First-principles data

O interstitial in an Pt(111)-electroded amorphous SiO2 stack, 3.9 Å inside the electrode from interface 1, 9.9×10¹³ per cm² / PBEsol (remark: one site in one model; includes a wider rearrangement of the stack; only its sign was checked against measurements) / electron Schottky barrier shift (positive if the effective work function rises): -0.01 eV
substitutional F_O in the TiN(001)-electrode/a-Ta2O5/TiN(001)-electrode stack, 2.0 Å from the electrode's outer plane at interface 1, at a site bonded to 2 Ta + 1 Ti, 8.6×10¹³ per cm² / LAK (remark: one site in one model; includes another atom's leaving its site; includes a wider rearrangement of the stack; another form of the defect shifts it differently; the oxide holds a little charge at the Fermi level; only its sign was checked against measurements) / electron Schottky barrier shift (positive if the effective work function rises): 0.23 eV
La-for-Hf substitution in a monoclinic HfO2(001) stack with TiN(111) electrodes on both sides, 2.7 Å from the electrode's outer plane at interface 1, at a site bonded to 6 O, 6.3×10¹³ per cm² / r2SCAN (remark: one site in one model; only its sign was checked against measurements) / electron Schottky barrier shift (positive if the effective work function rises): 0.21 eV
substitutional H at the O site in an amorphous Al2O3 stack between TiN(001) electrodes with 5.2 extra O/nm², 1.8 Å from the electrode's outer plane at interface 1, at a site bonded to 2 Al + 1 Ti, 8.6×10¹³ per cm² / LAK (remark: one site in one model; only its sign was checked against measurements) / electron Schottky barrier shift (positive if the effective work function rises): -0.12 eV
Ti on Al's site in a stack of amorphous Al2O3 between Mo(110) electrodes, 2.6 Å from the electrode's outer plane at interface 1, at a site bonded to 4 O, 8.9×10¹³ per cm² / r2SCAN (remark: one site in one model; another form of the defect shifts it differently; only its sign was checked against measurements) / electron Schottky barrier shift (positive if the effective work function rises): -0.12 eV
interstitial O in a stack of amorphous HfO2 between W(110) electrodes with 6.2 more O per nm², 3.4 Å inside the electrode from interface 1, 8.8×10¹³ per cm² / PBEsol (remark: one site in one model; includes a wider rearrangement of the stack; only its sign was checked against measurements) / electron Schottky barrier shift (positive if the effective work function rises): -0.02 eV
C on O's site in a stack of monoclinic HfO2(001) between TaC(001) electrodes, 1.3 Å from the electrode's outer plane at interface 1, at a site bonded to 2 Hf + 1 Ta, 7.5×10¹³ per cm² / r2SCAN (remark: one site in one model; the defect moves or rebonds away from this site; another form of the defect shifts it differently; only its sign was checked against measurements) / electron Schottky barrier shift (positive if the effective work function rises): 0.04 eV
interstitially incorporated hydrogen in a W(001)/Hf0.5Zr0.5O2 (orthorhombic)/W(001) trilayer, 3.0 Å inside the electrode from interface 1, 7.5×10¹³ per cm² / HSE06 (remark: one site in one model; only its sign was checked against measurements) / electron Schottky barrier shift (positive if the effective work function rises): 0.00 eV
Al on Mo's site in a stack of monoclinic HfO2(010) between Mo(110) electrodes, in the electrode's outer plane at interface 1, at a site bonded to 10 Mo + 1 O, 9.4×10¹³ per cm² / LAK (remark: one site in one model; only its sign was checked against measurements) / electron Schottky barrier shift (positive if the effective work function rises): 0.01 eV
N on O's site in a stack of amorphous Al2O3 between W(110) electrodes, 1.4 Å from the electrode's outer plane at interface 1, at a site bonded to 1 Al + 3 W, 8.8×10¹³ per cm² / HSE06 (remark: one site in one model; only its sign was checked against measurements) / electron Schottky barrier shift (positive if the effective work function rises): 0.08 eV
interstitial H in a heterostructure of amorphous HfO2 between TaN(001) electrodes carrying 4.8 extra O per square nanometre, 3.2 Å inside the electrode from interface 1, 8.0×10¹³ per cm² / r2SCAN (remark: one site in one model; includes a wider rearrangement of the stack; only its sign was checked against measurements) / electron Schottky barrier shift (positive if the effective work function rises): 0.03 eV
O interstitial in a stack of monoclinic HfO2(010) between two Pt(111) electrodes, 2.9 Å inside the electrode from interface 1, 9.4×10¹³ per cm² / PBEsol (remark: one site in one model; only its sign was checked against measurements) / electron Schottky barrier shift (positive if the effective work function rises): 0.02 eV